DFT results

When a (100) slab of TlSbO4 (Cmmm) (6.9 Å slab) is calculated with PBEsol, the electron work function is 7.31 eV. We ran HSE06 on a (110) slab of AuAg3 (Cmcm) (9.9 Å slab) and found that its electron work function is 4.16 eV. We ran HSEsol on a (0001) slab of Ti3AsSe3 (P6_3/m) (8.8 Å slab) and found that its electron work function is 4.50 eV. We ran HSE06 on the (11-20) surface of AuSnAs (P3m1) (7.8 Å film) and found that its electron work function is 4.62 eV. We ran HSE06 on a (001) film of PtCu4 (about 7 Å thick) and found that its electron work function is 4.64 eV. We ran WC on a (100) slab of PbSn2Te3 (Immm) (11.2 Å slab) (remark: doubtful) and found that its electron work function is 4.19 eV. We ran PBEsol on an isolated sheet of AA-stacked graphite (carbon) (2L) (remark: doubtful) and found that its electron work function is 4.32 eV. In experiments on C (graphene), the work function is 4.5 eV (monolayer, neutral graphene). We ran PBEsol on a (110) slab of Sc2RuPd (P4/mmm) (9.1 Å slab) and found that its electron work function is 4.03 eV. When the (010) surface of NbW (Cmmm) (9.1 Å film) is calculated with LDA+SOC, the electron work function is 4.84 eV. When a (010) slab of Ta2VO6 (C2/m) (3.7 Å slab) is calculated with PBEsol, the electron work function is 3.87 eV. When a (110)-oriented film of YZr2Ga (approximately 8 Å thick, indexed in the ordered unit cell, with Hf on the outermost Zr sites) is calculated with r2SCAN, the electron work function is 3.25 eV. We ran BLYP on a (001) slab of YPt2Ge (Pnma) (8.3 Å slab) and found that its electron work function is 3.16 eV. We ran vdW-DF on a (110) slab of FeIr2Ni8 (C2/m) (3.4 Å slab) and found that its electron work function is 4.56 eV. When a (110) slab of ZrCuGa (F-43m) (10.5 Å slab) is calculated with r²SCAN+rVV10, the electron work function is 4.07 eV. When a (100) slab of Sb5Se5S2 (C2/m) (6.6 Å slab) is calculated with PBEsol, the electron work function is 4.98 eV. We ran PBEsol+D3(BJ) on the (001) surface of InAu3Sn (Pmmn) (9.8 Å film) and found that its electron work function is 4.25 eV. When the (11-20) surface of CoCu5Sn6 (R-3) (3.5 Å film) is calculated with HSE03 (remark: doubtful), the electron work function is 4.31 eV. When a (100) slab of V3W3Mo (P-1) (9.2 Å slab) is calculated with HSE06, the electron work function is 4.06 eV. When the (110) surface of CaYPt2 (Fm-3m) (9.7 Å film) is calculated with HSEsol, the electron work function is 3.14 eV. When a (010)-oriented film of Mg5Rh6Bi (around 13 Å thick, {110} surface in the parent cubic setting, substitutional Li on the outermost Mg sites) is calculated with HSE06, the electron work function is 4.02 eV. When a (010) slab of Sc6Zn5Sn (Cmmm) (14.2 Å slab) is calculated with r²SCAN+rVV10, the electron work function is 3.85 eV. We ran v2-sregTM on a (101) slab of MoCo3Al2 (P4/mmm) (5.2 Å slab) and found that its electron work function is 4.18 eV. We ran r2SCAN on an isolated sheet of ordered Hf0.4Zr0.6Se0.8Te1.2 (Cm) (2L) and found that its electron work function is 4.97 eV. When an isolated sheet of TaMoS2Se2 (P2/m) (2L) is calculated with r²SCAN+SOC, the electron work function is 5.60 eV. When a (101) slab of V8Ru (I4/mmm) (11.2 Å slab) is calculated with HISS, the electron work function is 3.80 eV. When the (100) surface of ZrPdAg (I4mm) (8.7 Å film) is calculated with r2SCAN, the electron work function is 3.95 eV. We ran r2SCAN on a (100) slab of Mn2AlSi (I4/mmm) (3.7 Å slab) and found that its electron work function is 4.29 eV. When the (110) surface of Ta8Sn (I4/mmm) (6.9 Å film) is calculated with LDA, the electron work function is 4.64 eV. When a (001) slab of Zr4TaN4 (I4/m) (4.6 Å slab) is calculated with rev-vdW-DF2, the electron work function is 3.17 eV. We ran HSEsol on a (10-10) film of RuB (about 12 Å thick, with P for the outermost B) and found that its electron work function is 5.26 eV. We ran PBEsol on a (100) slab of Y3GeC (Cmcm) (7.4 Å slab) (remark: doubtful: the cells may differ in a second way, such as a distortion that only some of them made, so their differences needn't come from the stated change) and found that its electron work function is 2.70 eV. When the (100) surface of TaCo3 (I4/mmm) (3.6 Å film) is calculated with PBEsol, the electron work function is 4.46 eV.